Calculated properties

| Compound | Space group | System | Theory | Remark | Result |
|---|---|---|---|---|---|
| HgTe5Zn4 | #160 | -1% uniaxial deformation along [0001] | WC | - | direction-averaged hole mass m_h (harmonic mean) 0.173 mₑ |
| LiO6ScSn2 | #146 | - | HSE06 hybrid DFT | doubtful | direction-averaged hole mass m_h (harmonic mean) 4.395 mₑ |
| Fe4MnPd4Pt3 | #47 | - | HSE06 hybrid DFT | not the ground state | calculated E_gap 0.00 eV |
| CaIn | #221 | same cell size and shape as CaLi | HSE06 hybrid DFT | - | calculated E_gap 0.00 eV |
| C6H16ClIN2Zn | #15 | under 2 GPa | rVV10 | - | minimum optical phonon frequency ω_min at the Γ point (imaginary modes negative) 27.23 1/cm |
| RbLi2BrCl2 | Immm | +0.8% uniaxial strain along [010] | r2SCAN meta-GGA | - | volume 24.6 Å³ per atom |
| Ru5Si4W | #123 | - | r2SCAN meta-GGA | - | E_f -0.55 eV/atom |
| Ti3InN | Pm-3m | -0.8% uniaxial strain along [001] | WC | - | volume 14.4 Å³ per atom |
| Al4CoIr2 | #123 | same cell size and shape as Cu2CoAl4 | PBEsol+DMFT | - | max. long-lived d moment (PM state) 0.286 Bohr magnetons; largest instantaneous d-shell magnetic moment 1.359 Bohr magnetons; quasiparticle mass renormalisation 1.276 |
| Mg3O8Si2Sn | #12 | (100)-plane biaxial strain: +2%, cell clamped out of plane | mBJ | - | calculated minimum direct band gap 3.571 eV |
| Ni3Rh2 | #71 | (001) biaxial strain, ε = -0.75% | DFT (PBEsol) | doubtful | net spin moment 0.19 μB/atom |
| CoPt6Sn | #123 | (001)-plane biaxial strain: +2%, cell clamped out of plane | DFT (PBEsol) | - | nearest-neighbor distance averaged over all atoms 2.754 angstrom; shortest Co–neighbor distance in the first coordination shell 2.731 angstrom; longest center-to-vertex distance in the Co coordination polyhedron 2.825 angstrom |